Formula	Method	Remark	Result	lab value
Fm-3m TiC(100) on Ibam SiSe2(010)	r2SCAN+rVV10 with HSE06 band edges	this method failed a lab check: a barrier's change between two metals on one substrate	electron barrier 0.44 eV; hole barrier 2.22 eV	-
HfRu(110) deposited on NaMgF3(001)	r2SCAN+rVV10 with HSE06 band edges	this method failed a lab check: a barrier's change between two metals on one substrate	electron barrier 2.59 eV; hole barrier 7.02 eV	-
Ni(001)/Pb-terminated PbTiO3(100) stack	r2SCAN+rVV10 with HSE06 band edges	-	electron barrier 1.28 eV	-
CoSi–Si(110) interface, with interfacial As	r2SCAN with HSE06 band edges	this method failed its lab check	electron barrier 0.27 eV; hole barrier 0.85 eV	-
Ta(100) deposited on ScN(100)	r2SCAN+rVV10 with HSE06 band edges	this method failed a lab check: a barrier's change between two metals on one substrate	electron barrier -0.08 eV; hole barrier 1.00 eV	-
Fe(110) deposited on cubic C(110)	r2SCAN+rVV10 with HSE06 band edges	this method failed a lab check: a barrier's change between two metals on one substrate	electron barrier 4.02 eV; hole barrier 1.29 eV	Fe on C (diamond): Schottky barrier for holes = 0.54 eV ((001) face, hydrogen-terminated surface, I-V)
CoGa3–AlSb(001) interface	r2SCAN with HSE06 band edges	this method failed its lab check	electron barrier 0.99 eV; hole barrier 0.58 eV	-
Pnma Ru2Si(100) on P63mc ZnS(10-10) [4H polytype]	r2SCAN+rVV10 with HSE06 band edges	this method failed a lab check: a barrier's change between two metals on one substrate	electron barrier 1.44 eV; hole barrier 2.00 eV	-
Si covered by a-Ba2Ta2O7	r2SCAN with hybrid band edges	a learned potential made the glass; this method failed its lab check	electron barrier 1.312 eV; hole barrier 3.787 eV	-
RuAl(110) deposited on GdAlO3(100)	r2SCAN+rVV10 with HSE06 band edges	this method failed a lab check: a barrier's change between two metals on one substrate; 4f levels left out	electron barrier 2.75 eV; hole barrier 4.09 eV	-
Ti–Ga2AsP(001) interface	r2SCAN with HSE06 band edges	this method failed a lab check: a barrier's change between two contacts on one III–V crystal; this method failed a lab check: a barrier's change between two nitrides or other such compounds on Si or Ge	electron barrier 0.85 eV; hole barrier 0.96 eV	-
Gd–InGaAs2(001) interface	r2SCAN with HSE06 band edges	this method failed a lab check: a barrier's change between two contacts on one III–V crystal; this method failed a lab check: a barrier's change between two nitrides or other such compounds on Si or Ge; 4f levels left out	electron barrier -0.25 eV; hole barrier 0.77 eV	-
GaN covered by a-Er0.9Si0.1O1.13N0.28	r2SCAN with hybrid band edges	a learned potential made the glass; this method failed a lab check: barrier for electrons; 4f levels left out	electron barrier 1.724 eV	-
Pt3Ge(211) deposited on MgO(100)	r2SCAN+rVV10 with HSE06 band edges	this method failed a lab check: a barrier's change between two metals on one substrate	electron barrier 3.85 eV; hole barrier 2.84 eV	-
1L WSe2 covered by a-Zr0.9Al0.1O1.95	r2SCAN with hybrid band edges	a learned potential made the glass; this method failed its lab check	electron barrier 1.138 eV; hole barrier 2.744 eV	-
the interface of Au(001) on β-Ga2O3(100)	DFT-r2SCAN	an idealized interface; this method failed its lab check on Si and Ge	electron barrier 0.17 eV; hole barrier 2.86 eV	-
BaMoO3(100) deposited on Te(10-10)	r2SCAN+rVV10 with HSE06 band edges	this method failed a lab check: a barrier's change between two metals on one substrate	electron barrier 0.20 eV; hole barrier 0.21 eV	-
HfC(100) deposited on Rb2HgO2(001)	r2SCAN+rVV10 with HSE06 band edges	this method failed a lab check: a barrier's change between two metals on one substrate	electron barrier 2.60 eV; hole barrier 0.79 eV	-
R-3m Y2C(0001) on R3m InSe(0001)	r2SCAN+rVV10 with HSE06 band edges	this method failed a lab check: a barrier's change between two metals on one substrate	electron barrier -0.22 eV; hole barrier 1.34 eV	-
CoAl–ZnO(0001) interface	r2SCAN with HSE06 band edges	this method failed its lab check	electron barrier -1.09 eV; hole barrier 3.59 eV	-
WIr3–Ga2AsSb(001) interface	r2SCAN with HSE06 band edges	this method failed its lab check	electron barrier 0.27 eV; hole barrier 0.15 eV	-
LaGe–SiGe(001) interface	r2SCAN with HSE06 band edges	-	electron barrier 0.44 eV; hole barrier 0.60 eV	-
PdGa5 on 6H-SiC(0001)	r2SCAN with HSE06 band edges	this method failed its lab check	electron barrier 1.24 eV; hole barrier 1.67 eV	-
GaN covered by a-Sc0.9B0.1O1.5	r2SCAN with hybrid band edges	a learned potential made the glass; this method failed a lab check: barrier for electrons	electron barrier 1.693 eV	-
AuAl2–InGaP2(001) interface	r2SCAN with HSE06 band edges	this method failed a lab check: a barrier's change between two contacts on one III–V crystal; this method failed a lab check: a barrier's change between two nitrides or other such compounds on Si or Ge	electron barrier 0.79 eV; hole barrier 0.95 eV	-
GaN covered by a-Be0.5Ta0.5O1.5N0.17	r2SCAN with hybrid band edges	a learned potential made the glass; this method failed a lab check: barrier for electrons	electron barrier 1.39 eV	-
Ta2Si on diamond(111)	r2SCAN with HSE06 band edges	this method failed its lab check	electron barrier 4.11 eV; hole barrier 1.19 eV	-
Nb3Ir on Cd2SeTe(001)	r2SCAN with HSE06 band edges	this method failed its lab check	electron barrier -0.03 eV; hole barrier 1.12 eV	-
TaCo2Ga on AlN(000-1)	r2SCAN with HSE06 band edges	this method failed its lab check	electron barrier 2.57 eV; hole barrier 3.04 eV	-
CuAu(101)/rutile-type GeO2(110) stack	r2SCAN+rVV10 with HSE06 band edges	-	electron barrier 0.37 eV	-
P63/mmc Pt2B(0001) on P63/mmc CuAlO2(11-20)	r2SCAN+rVV10 with HSE06 band edges	this method failed a lab check: a barrier's change between two metals on one substrate	electron barrier 2.32 eV; hole barrier 1.18 eV	-
YSi on GaN(0001)	r2SCAN with HSE06 band edges	this method failed its lab check	electron barrier 0.78 eV; hole barrier 2.37 eV	-